compound & space group & system & theory & remark & result \\
\hline
interstitially incorporated Ir in H-containing amorphous SiOCN (11% H) & - & +3 charge state, Fermi level at the middle of the gap, averaged over supercells using the most stable site in each & HSE06 on r²SCAN geometries & not checked against measurements; the glass is a bond-switching model; charge or spin leaves the guest in some cells & solution energy relative to an isolated Ir atom 2.34 eV \\
MoSi2 & I4/mmm & In on Mo's site & optB86b-vdW on r²SCAN geometries & not checked against measurements; may not be converged with the cell's size & dissolution energy of In with elemental bulk In and Mo as reference states 5.21 eV \\
amorphous GeSe2 & - & one CH4 molecule, at one cell's lowest site, centred 3.27 Å from the nearest atom of the undisturbed glass, closest contact H to Se 2.88 Å & r²SCAN on r²SCAN+rVV10 geometries & not checked against measurements; a learned potential made the glass & gas insertion energy E_ins (w.r.t. the free gas, negative for binding) 0.04 eV \\
tantalum carbide & Fm-3m, cubic & Rh interstitial defect & PBEsol on r²SCAN geometries & not checked against measurements & Rh defect formation energy (reference: elemental bulk Rh) 8.36 eV \\
iridium oxide & P4_2/mnm, tetragonal & B trapped at a vacancy of Ir, 3 O around B, vacancy creation plus B insertion, α-boron and elemental Ir reservoirs & RPBE on rescaled r²SCAN geometries & not checked against measurements & solution energy without ZPE correction -1.84 eV \\
extra Rh atom in OSG (SiCOH) in which one quarter of the bridges are CH2 & - & -1 charge state, Fermi level at the middle of the gap, averaged over supercells using the most stable site in each & r²SCAN+rVV10 on r²SCAN geometries & not checked against measurements; the glass is a bond-switching model & solution energy with respect to elemental bulk Rh 4.03 eV; solution energy relative to an isolated Rh atom -1.76 eV \\
Co atom dissolved interstitially in amorphous La2Hf2O7 & - & -1 charge state, Fermi level at the middle of the gap, averaged over supercells using the most stable site in each & r²SCAN+rVV10 on r²SCAN geometries & not checked against measurements; a learned potential made the glass & solution energy with respect to elemental bulk Co 3.48 eV; solution energy relative to an isolated Co atom -1.42 eV \\
zirconium disilicide & Cmcm, orthorhombic & substitutional Pd on the Si site, lowest-energy inequivalent site & PBEsol on r²SCAN geometries & not checked against measurements & dissolution energy of Pd with elemental bulk Pd and Si as reference states -0.52 eV \\